Simulation summary

crystal & symmetry & theory & result \\
\hline
CrMn$_{2}$FeN & P4/mmm & DFT (r2SCAN) & magnitude of e²qQ/h at the N site 0.993 MHz; maximum nitrogen nuclear quadrupole resonance (NQR) frequency 0.745 MHz \\
Cr$_{2}$NiRh & Pmmn & DFT (r2SCAN) & magnitude of e²qQ/h at the Ni site 6.47 MHz; maximum nickel nuclear quadrupole resonance (NQR) frequency 3.46 MHz; main component V$_{zz}$ of the EFG tensor at Rh 2.73 ×10²¹ V/m²; asymmetry parameter η of the Rh EFG tensor 0.53 \\
monoclinic C19H13CoNO5 & C2/c, monoclinic & r2SCAN+rVV10 & magnitude of e²qQ/h at the Co site 114 MHz; maximum cobalt nuclear quadrupole resonance (NQR) frequency 24.0 MHz \\
C19H31ClN2O & P1 & r2SCAN+rVV10 & magnitude of e²qQ/h at the Cl site 4.46 MHz; maximum chlorine nuclear quadrupole resonance (NQR) frequency 2.56 MHz \\
K$_{2}$Ce$_{2}$InS$_{6}$ & C2/m & r2SCAN+rVV10 & magnitude of e²qQ/h at the In site 100 MHz; maximum indium nuclear quadrupole resonance (NQR) frequency 16.6 MHz \\
ThCo2Ge2 & I4/mmm & DFT (r2SCAN) & magnitude of e²qQ/h at the Co site 31.8 MHz; maximum cobalt nuclear quadrupole resonance (NQR) frequency 6.82 MHz; main component V$_{zz}$ of the EFG tensor at Ge 8.70 ×10²¹ V/m²; asymmetry parameter η of the Ge EFG tensor 0.00; magnitude of e²qQ/h at the Ge site 41.2 MHz; maximum germanium nuclear quadrupole resonance (NQR) frequency 6.87 MHz \\
GdNiGeSi & Cmcm & DFT (r2SCAN) & magnitude of e²qQ/h at the Ni site 2.61 MHz; maximum nickel nuclear quadrupole resonance (NQR) frequency 1.31 MHz; main component V$_{zz}$ of the EFG tensor at Ge 6.63 ×10²¹ V/m²; asymmetry parameter η of the Ge EFG tensor 0.35; magnitude of e²qQ/h at the Ge site 31.4 MHz; maximum germanium nuclear quadrupole resonance (NQR) frequency 5.19 MHz \\
Ag2InGaTe2Se2 & C2 & r2SCAN+rVV10 & magnitude of e²qQ/h at the Ga site 1.53 MHz; maximum gallium nuclear quadrupole resonance (NQR) frequency 0.839 MHz; main component V$_{zz}$ of the EFG tensor at Te -25.3 ×10²¹ V/m²; asymmetry parameter η of the Te EFG tensor 0.90; main component V$_{zz}$ of the EFG tensor at Se -18.8 ×10²¹ V/m²; asymmetry parameter η of the Se EFG tensor 0.62 \\
Ta$_{5}$AlGe$_{2}$ & I4/mcm & DFT (r2SCAN) & magnitude of e²qQ/h at the Ge site 37.2 MHz; maximum germanium nuclear quadrupole resonance (NQR) frequency 6.06 MHz \\
Li2HgGeSe4 & I-42m & r2SCAN+rVV10 & magnitude of e²qQ/h at the Ge site 5.48 MHz; maximum germanium nuclear quadrupole resonance (NQR) frequency 0.914 MHz; main component V$_{zz}$ of the EFG tensor at Se 32.0 ×10²¹ V/m²; asymmetry parameter η of the Se EFG tensor 0.93 \\
Ti$_{4}$InGeC$_{2}$ & P-6m2 & DFT (r2SCAN) & magnitude of e²qQ/h at the Ge site 105 MHz; maximum germanium nuclear quadrupole resonance (NQR) frequency 17.5 MHz; main component V$_{zz}$ of the EFG tensor at C 0.18 ×10²¹ V/m²; asymmetry parameter η of the C EFG tensor 0.00 \\
Cs$_{2}$CoRhS$_{4}$ & Fddd & r2SCAN+rVV10 & magnitude of e²qQ/h at the S site 16.2 MHz; maximum sulfur nuclear quadrupole resonance (NQR) frequency 9.21 MHz \\
C$_{7}$H$_{5}$N$_{3}$OS & P2$_{1}$/c & r2SCAN+rVV10 & magnitude of e²qQ/h at the S site 35.5 MHz; maximum sulfur nuclear quadrupole resonance (NQR) frequency 19.0 MHz \\
Hf$_{6}$ZrNb & Amm2 & DFT (r2SCAN) & magnitude of e²qQ/h at the Nb site 27.1 MHz; maximum niobium nuclear quadrupole resonance (NQR) frequency 4.51 MHz \\
CaPtGa & P63/mmc & DFT (r2SCAN) & magnitude of e²qQ/h at the Ga site 65.5 MHz; maximum gallium nuclear quadrupole resonance (NQR) frequency 32.8 MHz \\
BaIn$_{2}$Te$_{2}$S$_{2}$ & Cccm & r2SCAN+rVV10 & magnitude of e²qQ/h at the S site 15.9 MHz; maximum sulfur nuclear quadrupole resonance (NQR) frequency 8.28 MHz \\
NaLiMgSe$_{2}$ & P3m1 & DFT (r2SCAN) & magnitude of e²qQ/h at the Li site 0.137 MHz; maximum lithium nuclear quadrupole resonance (NQR) frequency 0.069 MHz; main component V$_{zz}$ of the EFG tensor at Mg -0.58 ×10²¹ V/m²; asymmetry parameter η of the Mg EFG tensor 0.00; magnitude of e²qQ/h at the Mg site 2.79 MHz; maximum magnesium nuclear quadrupole resonance (NQR) frequency 0.836 MHz \\
TaNb$_{2}$Ga$_{2}$ & P4/mbm & DFT (r2SCAN) & magnitude of e²qQ/h at the Nb site 16.5 MHz; maximum niobium nuclear quadrupole resonance (NQR) frequency 2.69 MHz; main component V$_{zz}$ of the EFG tensor at Ga -2.75 ×10²¹ V/m²; asymmetry parameter η of the Ga EFG tensor 0.23; magnitude of e²qQ/h at the Ga site 11.4 MHz; maximum gallium nuclear quadrupole resonance (NQR) frequency 5.73 MHz \\
ThCr2Si2-type KNi2Se2 & I4/mmm & DFT (r2SCAN) & magnitude of e²qQ/h at the Ni site 11.1 MHz; maximum nickel nuclear quadrupole resonance (NQR) frequency 5.57 MHz; main component V$_{zz}$ of the EFG tensor at Se -7.42 ×10²¹ V/m²; asymmetry parameter η of the Se EFG tensor 0.00 \\
CaZn$_{2}$WN$_{4}$ & Pmn2$_{1}$ & DFT (r2SCAN) & magnitude of e²qQ/h at the Zn site 5.48 MHz; maximum zinc nuclear quadrupole resonance (NQR) frequency 1.63 MHz; main component V$_{zz}$ of the EFG tensor at W -16.2 ×10²¹ V/m²; asymmetry parameter η of the W EFG tensor 0.14 \\
Hf$_{2}$TiNi$_{4}$Sb$_{4}$ & I-42m & DFT (r2SCAN) & magnitude of e²qQ/h at the Ti site 2.59 MHz; maximum titanium nuclear quadrupole resonance (NQR) frequency 0.556 MHz; main component V$_{zz}$ of the EFG tensor at Ni 2.70 ×10²¹ V/m²; asymmetry parameter η of the Ni EFG tensor 0.94; magnitude of e²qQ/h at the Ni site 10.6 MHz; maximum nickel nuclear quadrupole resonance (NQR) frequency 6.01 MHz \\
RbGe$_{2}$SbCl$_{8}$ & P-1 & r2SCAN+rVV10 & magnitude of e²qQ/h at the Ge site 72.7 MHz; maximum germanium nuclear quadrupole resonance (NQR) frequency 12.1 MHz; main component V$_{zz}$ of the EFG tensor at Sb -11.5 ×10²¹ V/m²; asymmetry parameter η of the Sb EFG tensor 0.33; magnitude of e²qQ/h at the Sb site 150 MHz; maximum antimony nuclear quadrupole resonance (NQR) frequency 44.2 MHz \\
CsLaTeBr$_{2}$ & Cmcm & r2SCAN+rVV10 & magnitude of e²qQ/h at the La site 51.0 MHz; maximum lanthanum nuclear quadrupole resonance (NQR) frequency 10.9 MHz; main component V$_{zz}$ of the EFG tensor at Te -13.7 ×10²¹ V/m²; asymmetry parameter η of the Te EFG tensor 0.03; main component V$_{zz}$ of the EFG tensor at Br 5.69 ×10²¹ V/m²; asymmetry parameter η of the Br EFG tensor 0.16 \\
C24H18Cl2N4O2 & P-1 & r2SCAN+rVV10 & magnitude of e²qQ/h at the Cl site 3.99 MHz; maximum chlorine nuclear quadrupole resonance (NQR) frequency 2.04 MHz \\
Mg$_{2}$Pd$_{2}$Si & C2/c & DFT (r2SCAN) & magnitude of e²qQ/h at the Pd site 183 MHz; maximum palladium nuclear quadrupole resonance (NQR) frequency 53.1 MHz; main component V$_{zz}$ of the EFG tensor at Si -3.22 ×10²¹ V/m²; asymmetry parameter η of the Si EFG tensor 0.33 \\
BaLaCuS$_{3}$ & Pnma & r2SCAN+rVV10 & magnitude of e²qQ/h at the La site 32.1 MHz; maximum lanthanum nuclear quadrupole resonance (NQR) frequency 6.83 MHz; main component V$_{zz}$ of the EFG tensor at Cu -1.50 ×10²¹ V/m²; asymmetry parameter η of the Cu EFG tensor 0.32; magnitude of e²qQ/h at the Cu site 7.97 MHz; maximum copper nuclear quadrupole resonance (NQR) frequency 4.05 MHz \\
Zr$_{2}$MoAl & P4/mmm & DFT (r2SCAN) & magnitude of e²qQ/h at the Mo site 2.67 MHz; maximum molybdenum nuclear quadrupole resonance (NQR) frequency 0.800 MHz; main component V$_{zz}$ of the EFG tensor at Al -1.15 ×10²¹ V/m²; asymmetry parameter η of the Al EFG tensor 0.00; magnitude of e²qQ/h at the Al site 4.09 MHz; maximum aluminum nuclear quadrupole resonance (NQR) frequency 1.23 MHz \\
V$_{2}$W$_{5}$Mo & Pbam & DFT (r2SCAN) & magnitude of e²qQ/h at the Mo site 1.22 MHz; maximum molybdenum nuclear quadrupole resonance (NQR) frequency 0.345 MHz \\
SrUHfS$_{6}$ & P-31c & r2SCAN+rVV10 & magnitude of e²qQ/h at the S site 2.35 MHz; maximum sulfur nuclear quadrupole resonance (NQR) frequency 1.24 MHz \\
Tl2NpTa3O12 & R-3m & DFT (r2SCAN) & magnitude of e²qQ/h at the Ta site 1924 MHz; maximum tantalum nuclear quadrupole resonance (NQR) frequency 412 MHz \\
Zr$_{3}$NbTe$_{8}$ & R-3m & r2SCAN+rVV10 & magnitude of e²qQ/h at the Nb site 46.8 MHz; maximum niobium nuclear quadrupole resonance (NQR) frequency 7.79 MHz \\
Sm$_{2}$EuBeO$_{5}$ & P2$_{1}$/c & DFT (r2SCAN) & magnitude of e²qQ/h at the Be site 0.258 MHz; maximum beryllium nuclear quadrupole resonance (NQR) frequency 0.144 MHz \\